[MACE-MPA-0 (machine-learned potential)] ordered AlAs₀.₅Sb₀.₅(112̄0) slab (R3m, rhombohedral), d_slab = 6.3 Å: surface energy σ = 0.52 J/m2
[MACE-MPA-0 (machine-learned potential)] Al₃Rh(110) slab (P4/mmm, tetragonal), d_slab = 4.0 Å: surface energy σ = 1.29 J/m2
[PBEsol] Pd (Fm-3m), (111) surface, 4.5 Å film: surface energy σ = 1.68 J/m2 [measured: Pd (fcc, Fm-3m): mean surface energy 2.1 J/m²]
[MACE-MPA-0 (machine-learned potential)] CoFe(010) slab (Cmme, orthorhombic), d_slab = 6.0 Å: surface energy σ = 2.32 J/m2
[PBE+D3(BJ)] Al₃N₂P(110) slab (Cmc2₁, orthorhombic), d_slab = 10.1 Å (remark: doubtful: it includes the strain energy of another functional's geometry): surface energy σ = 1.64 J/m2
[PBE] PdSeS (P21/c), (001) surface, 8.7 Å film (remark: doubtful: it includes the strain energy of another functional's geometry): surface energy σ = 0.45 J/m2
[PBE+D3(BJ)] ordered Rb₀.₅K₀.₅Cl(112̄0) slab (R3̄m, rhombohedral), d_slab = 6.8 Å (remark: doubtful: it includes the strain energy of another functional's geometry): surface energy σ = 0.35 J/m2
[SevenNet-0 (machine-learned potential)] IrCuAl4 (I422), (100) surface, 9.1 Å film: surface energy σ = 1.20 J/m2
[PBEsol] BiInS₃(010) slab (P2₁/m, monoclinic), d_slab = 3.9 Å: surface energy σ = 0.28 J/m2
[PBE] half-Heusler FeSbTa(110) slab (F4̄3m, cubic), d_slab = 10.5 Å (remark: doubtful): surface energy σ = 2.04 J/m2
[PBE+D3(BJ)] BiS2 (C2/m), (001) surface, 13.2 Å film (remark: doubtful: it includes the strain energy of another functional's geometry): surface energy σ = 0.39 J/m2
[PBEsol] Ga3Al2AsSb4 (Imm2), (100) surface, 6.4 Å film (remark: doubtful: the cell's symmetry or starting geometry may have kept it from a lower structure): surface energy σ = 0.64 J/m2
[PBEsol] BeZn3S3Se (P3m1), (11-20) surface, 9.4 Å film: surface energy σ = 0.37 J/m2
[LAK] thenardite-type silver sulphate(001) slab, d_slab = 9.2 Å (remark: doubtful: it includes the strain energy of another functional's geometry): surface energy σ = 0.57 J/m2
[MACE-MPA-0 (machine-learned potential)] L12 MnPt₃(111) slab (Pm3̄m, cubic), d_slab = 6.8 Å: surface energy σ = 1.64 J/m2
[PW91] rock-salt sodium iodide(110) slab, d_slab = 11.3 Å (remark: doubtful: it includes the strain energy of another functional's geometry): surface energy σ = 0.19 J/m2
[PBEsol+D3] Al₂NP(100) slab (P4̄m2, tetragonal), d_slab = 16.0 Å (remark: doubtful: it includes the strain energy of another functional's geometry): surface energy σ = 1.24 J/m2
[r2SCAN] FeMnNi(112̄0) slab (P3m1, trigonal), d_slab = 4.9 Å (remark: doubtful: it includes the strain energy of another functional's geometry): surface energy σ = 3.13 J/m2
[PBEsol] NbO₈Ta₂Ti(010) slab (Imm2, orthorhombic), d_slab = 3.4 Å: surface energy σ = 1.13 J/m2
[PBEsol] Al₂GaSb₃(010) slab (Cm, monoclinic), d_slab = 13.0 Å: surface energy σ = 0.59 J/m2
[r2SCAN] Ca₃Cl₂Cu₂O₄(101) slab (I4/mmm, tetragonal), d_slab = 7.6 Å (remark: doubtful: it includes the strain energy of another functional's geometry): surface energy σ = 0.99 J/m2
[PET-OMat-S (machine-learned potential)] AuMn₂NiSb₂(112̄0) slab (R3m, rhombohedral), d_slab = 6.4 Å: surface energy σ = 0.82 J/m2
[LDA] ordered Mg₀.₅Zn₀.₅O(112̄0) slab (P3m1, trigonal), d_slab = 9.8 Å (remark: doubtful: it includes the strain energy of another functional's geometry): surface energy σ = 1.42 J/m2
[PBE] Cd₂HgS₂Te(112̄0) slab (P3m1, trigonal), d_slab = 4.3 Å (remark: doubtful: it includes the strain energy of another functional's geometry): surface energy σ = 0.15 J/m2
[PBE] HfO₄Sr₂(010) slab (Pbam, orthorhombic), d_slab = 15.5 Å: surface energy σ = 1.08 J/m2
[SevenNet-0 (machine-learned potential)] CrB-type vanadium monoboride(001) slab, d_slab = 5.9 Å: surface energy σ = 3.41 J/m2
[PBEsol] GaInNSb(112̄0) slab (R3m, rhombohedral), d_slab = 3.9 Å: surface energy σ = 0.32 J/m2
[PBEsol] CoCuNi(100) slab (C2/m, monoclinic), d_slab = 18.3 Å: surface energy σ = 2.60 J/m2
[PBE] GeSb₂SnTe₅(010) slab (Cm, monoclinic), d_slab = 12.2 Å (remark: doubtful: it includes the strain energy of another functional's geometry): surface energy σ = 0.12 J/m2
[r2SCAN+D3(BJ)-ATM] lanthanum tantalate (LaTaO₄) (P2/c, monoclinic), (010)-oriented surface, d_slab = 17.0 Å: surface energy σ = 0.84 J/m2
[SevenNet-l3i5 (machine-learned potential)] CeFeSi (P4/nmm), (100) surface, 4.0 Å film: surface energy σ = 1.24 J/m2
[r2SCAN] brookite titanium dioxide(010) slab (Pbca, orthorhombic), d_slab = 4.6 Å (remark: doubtful: it includes the strain energy of another functional's geometry): surface energy σ = 0.98 J/m2 [measured: TiO2 (brookite, Pbca): mean surface energy 1 J/m² (calorimetry)]